Within LDA, Ba₂Sr₂Ir₂O₉ (space group No. 164) is found to have a DOS near EF (about ±0.4 eV) of 0.558 states/eV per atom, an electron spin polarization in an energy window around EF of -5.15 % and a largest local spin magnetic moment μ_spin of 0.938 μ_B.
Within HSE06, the neutral V(Mg) defect (site 1 of 3) in Mg₃TiRh₄ (space group No. 123) (32-atom cell, from the pure elements) (remark: doubtful: it includes the strain energy of another functional's geometry) is found to have a formation enthalpy of 3.93 eV.
Within MS-PBEl, Sb substituting for Te in Mo2ReS5Te (space group Cm) (1 in 4) is found to have a DOS near EF (about ±0.4 eV) of 0.268 states/eV per atom.
Within r2SCAN, La2Cu3ZnSn4 (space group P-4m2) is found to have a DOS near EF (about ±0.4 eV) of 0.280 states/eV per atom.
Within SG4, the Bi₂Si₂O₇ (110) surface (space group No. 12) (5.6 Å film) (remark: doubtful: it includes the strain energy of another functional's geometry) is found to have a surface energy of 0.68 J m-2.
Within mBEEF, SnPt2Se6 (space group P-31m) is found to have a direction-averaged hole mass mh (harmonic mean) of 0.706 m0.
Within PBEsol, the BaCoO₂ (10-10) surface (space group No. 152) (16.4 Å film) is found to have a calculated band-gap energy of 0.00 eV.
Within PBEsol, a neutral Ga vacancy (site 5 of 5) in Ga5AlN4As2 (space group Cm) (36-atom cell, from the pure elements) is found to have a formation enthalpy of 2.73 eV.